{"compound": "N(CH3)4⁺-assisted Ge–Si cleavage by aqueous OH⁻ in the GeH(SiH3)2-SiH3 model of SiGe", "system": "direct reaction with 1 M pre-associated etchant without forming an adduct, 3 extra explicit solvent waters", "method": "LC-ωPBE-D3(BJ)/SMD//B3LYP-D4", "remark": "this method missed its lab check; the change with temperature is unreliable; ωB97M-V's barriers for Ge and SiGe are far above those from measured etch rates", "log10 k (Eyring, per bond, k in s⁻¹, 80 °C, 1 M preassociated etchant)": -7.6}
{"compound": "H:Si(001)-2×1", "system": "neutral Sb atom on Si's site, in-plane supercell area of 2.36 nm²", "method": "HSE06-D3(BJ)//r²SCAN+rVV10", "remark": "its electronic state is in doubt; its k-points omit Γ, so the gap may be too wide", "calculated band gap of the slab model including surface states for Sb located in the second atomic layer [eV]": 0.20, "top of the occupied states of the slab with Sb in the second atomic layer, relative to vacuum [eV]": -3.60, "bottom of the unoccupied states of the slab with Sb in the second atomic layer, relative to the vacuum level [eV]": -3.40}
{"compound": "4H-silicon carbide", "space_group": "P63mc", "system": "(V_Si + S_C) complex, C_h–Si_k site pair, total magnetization 1 μ_B (q = -1) and 0 μ_B (q = -2)", "method": "DD-r²SCAN", "mass-weighted displacement ΔQ between charge states -1 and -2 [amu^½ Å]": 0.81, "maximum atomic displacement between charge states -1 and -2 [Å]": 0.08}
{"compound": "polar orthorhombic (Pca21) Hf0.5Zr0.5O2 with C on 3.12% of the anion sites and compensating vacancies on 3.12% of the O sites", "system": "stress-free, one quasi-random Hf16Zr16C2O60 cell, single domain, axis 1 the long one and 3 along the polarization as counted from fluorite", "method": "HSE", "remark": "not checked against measurements", "e33 piezoelectric coefficient [C/m2]": -0.68, "e31 piezoelectric coefficient [C/m2]": -1.20, "e32 piezoelectric coefficient [C/m2]": -1.08, "e15 piezoelectric coefficient [C/m2]": -0.11, "e24 piezoelectric coefficient [C/m2]": 0.74}
{"compound": "periodic bulk crystal of PdCl2", "space_group": "Pnnm", "system": "etch reaction PdCl2(s) + 2 CF3COOH(g) → Pd(CF3COO)2(g) + 2 HCl(g)", "method": "HSE06-D3(BJ)//r²SCAN+rVV10", "remark": "only r2SCAN+rVV10 has a lab check's verdict", "energy of the overall reaction per atom removed [eV]": 2.89}
{"compound": "aluminum nitride (AlN)", "system": "(S_N + Ge_Al) complex, charge +1, spin 1/2, about Cs symmetry, nucleus: N with 3 Al at 1.89 to 1.91 Å and 1 Ge at 1.91 Å, 1.91 Å from the atom with the most spin", "method": "r²SCAN on HSE06 geometries", "remark": "this charge is never the stable one", "¹⁴N quadrupole coupling constant e²qQ/h [MHz]": 1.75, "site spin magnetisation (Voronoi-cell integration) [electrons]": 0.098}
{"compound": "diniobium nitride (Nb2N)", "space_group": "P-31m", "system": "dissolved Ge, chemical-potential range limited by precipitation of the pure elements or by vacancies forming spontaneously, without other compounds as competing phases", "method": "RPBE on r²SCAN geometries", "remark": "the same calculation in r2SCAN missed its lab check", "activation energy for Nb-vacancy-mediated diffusion at equilibrium under Nb-rich conditions, referenced to the most stable site [eV]": 5.41, "N-rich equilibrium activation enthalpy of diffusion via V_Nb, with its most stable site as the zero of energy [eV]": 3.81}
{"compound": "clean AlAs(110) surface", "system": "reaction SbH3(g) → SbH2* + H* (dissociative adsorption; SbH2 goes to the Al atom and H to the As atom) at two bonded surface atoms (bare Al and bare As), in-plane supercell area of 1.36 nm²", "method": "r²SCAN+rVV10", "newly formed Sb–Al bond distance in the final state [Å]": 2.68, "newly formed H–As bond distance in the final state [Å]": 1.56}
{"compound": "ditantalum nitride (Ta2N)", "space_group": "P-31m", "system": "Ga_Ta defect", "method": "RPBE on r²SCAN geometries", "remark": "not checked against measurements", "solution energy of Ga relative to bulk Ga and bulk Ta [eV]": 2.33}
{"compound": "bare Pt(111) surface", "system": "ordered monolayer of the phosphonic acid C7H9O3P (R-PO(OH)2 → RPO3H* + ½ H2, R = benzyl), coverage 5 molecules nm⁻², 2 per surface cell", "method": "optB88-vdW on rev-vdW-DF2 geometries", "remark": "not checked against measurements", "energy change per molecule on reaction of the gas with the uncoated surface (negative if energy is released) [eV]": -1.17}
{"compound": "HCOO on the hfac-covered Ir(211) surface (1.6 hfac nm⁻²)", "system": "1.82 nm² cell, hfac: hexafluoroacetylacetonate", "method": "optB88-vdW//rev-vdW-DF2", "remark": "the same calculation in rev-vdW-DF2 missed its lab check on clean surfaces; the clean surface's cell may differ in width", "coverage-induced change in adsorption energy from the clean surface (positive if weaker) [eV]": 0.00}
{"compound": "monoclinic gallium(III) oxide", "system": "(Hf_Ga + Ca_Ga) complex, charge +1, spin 1/2, on the Ga site with 6 O at a mean 2.00 Å and the Ga site with 6 O at a mean 2.00 Å, about C1 symmetry, nucleus: Ga with 4 O at 1.80 to 1.91 Å, 1.91 Å from the atom with the most spin", "method": "DD-PBE0 on HSE06 geometries", "remark": "the isotropic part lacks core polarization", "isotropic hyperfine parameter a(⁶⁹Ga) [MHz]": -72.5, "⁶⁹Ga anisotropic hyperfine parameter b (A∥ = a + 2b) [MHz]": 1.89}
{"compound": "oxidation by aqueous ClO⁻ of the Si–H bond in silicon modeled as a Si(SiH3)F2–H cluster", "system": "stepwise oxidation mechanism, 3 additional explicit waters, etchant concentration 1 mol/L", "method": "ωB97M-V/SMD//B3LYP-D4", "remark": "this method missed its lab check; the change with temperature is unreliable; only the oxidant's O transfer was searched, and its Cl transfer may be much faster", "largest free energy barrier at 80 °C measured from the reactants or any preceding minimum [kJ/mol]": 57.0, "decadic logarithm of the Eyring–Polanyi rate per bond in s⁻¹ at 80 °C with etchant at 1 mol dm⁻³": 4.4}
{"compound": "interstitially incorporated Na in amorphous Ni50Ta50", "system": "starting positions at the largest voids, after relaxation, mean over sites", "method": "RPBE on r²SCAN geometries", "remark": "the same calculation in r2SCAN missed its lab check; a learned potential made the glass; single hops understate the barrier to diffusion", "lowest single-hop migration barrier [eV]": 1.57}
{"compound": "galena (PbS)", "space_group": "Fm-3m", "system": "Sb on Pb's site, with the pure elements as reservoirs", "method": "HSE", "remark": "not checked against measurements", "defect formation energy with E_F halfway between the VBM and CBM [eV]": 0.90, "defect charge state q (E_F at midgap) [e]": 1, "E_f(q = +1, E_F = E_VBM) [eV]": 0.50}
{"compound": "CoSi2", "space_group": "Fm-3m", "system": "Fe on Si's site", "method": "RPBE on r²SCAN geometries", "μ(Fe) [Bohr magnetons]": 2.07}